DFT (r2SCAN) predicts that an O atom (bonded to 2 Ga and 1 Zn; 2.28 Å from the defect) at interstitial H (charge -1; as a hydroxyl; nearest metals Zn at 2.4 Å, Ga at 2.6 Å, In at 2.6 Å, In at 2.7 Å and Ga at 2.9 Å) in low-density amorphous InGaZnO4 (5.24 g/cm³) (remark: such values missed their lab check; a learned potential made the glass; metals trap two of the electrons, and in HSE06 such forms are almost never as stable as charge +1) has a ¹⁷O quadrupole coupling constant (C_Q) of 4.84 MHz and an EFG asymmetry parameter η of 0.76.